3R-tantalum disulfide, isolated sheet, 2-layer / PBE+D3(BJ) / energy of cleavage 0.6 J m⁻²
Sn2S3Se (Ima2), As substituting for Se, 1 in 4 / hybrid DFT (HSE06) / total spin moment per cell 0.999 Bohr magnetons / maximum site-projected spin moment 0.271 Bohr magnetons